First-principles data

At the LAK on r2SCAN geometries level, a Zn atom (bonded to 4 O; 3.00 Å from the defect) at interstitial H (charge +1; as a hydroxyl; nearest metals Zn at 2.3 Å, Zn at 2.4 Å, In at 2.6 Å, In at 2.6 Å and In at 2.8 Å) in amorphous In-Ga-Zn oxide (In:Ga:Zn = 3:1:2) (remark: such values missed their lab check; a learned potential made the glass) shows a quadrupole coupling C_Q of ⁶⁷Zn of 28.6 MHz. According to r2SCAN meta-GGA, a Zn atom (bonded to 4 O at 1.88 to 2.23 Å) in amorphous InGaZnO₄ (a-InGaZnO₄) (defect-free, melt-quenched sample 4) (remark: such values missed their lab check; a learned potential made the glass) has a quadrupole coupling C_Q of ⁶⁷Zn of 23.9 MHz and a field-gradient asymmetry η of 0.69. According to r2SCAN meta-GGA, a Zn atom (bonded to 4 O; 3.78 Å from the defect) at an O vacancy holding one H (charge +1; as H on metal; the missing O was bonded to 2 In and 2 Zn; nearest metals Zn at 2.0 Å, In at 2.3 Å, Zn at 2.4 Å, In at 2.5 Å and Zn at 2.9 Å) in In-Ga-Zn oxide (amorphous, 5:1:6 metal atomic ratio) (remark: such values missed their lab check; a learned potential made the glass) has a quadrupole coupling C_Q of ⁶⁷Zn of -10.2 MHz and a field-gradient asymmetry η of 0.60. At the HSE06 on r2SCAN geometries level, a Zn atom (bonded to 4 O; 3.63 Å from the defect) at an O vacancy holding one H (charge -1; as H on metal; the missing O was bonded to 4 Zn; nearest metals Zn at 1.9 Å, Zn at 2.1 Å, Zn at 2.1 Å, Zn at 2.8 Å and Zn at 3.0 Å) in In-Ga-Zn oxide (amorphous, 1:1:4 metal atomic ratio) (remark: such values missed their lab check; a learned potential made the glass; it may ionize in a larger cell; metals trap two of the electrons, and in HSE06 such forms are almost never as stable as charge +1) shows a quadrupole coupling C_Q of ⁶⁷Zn of 10.0 MHz.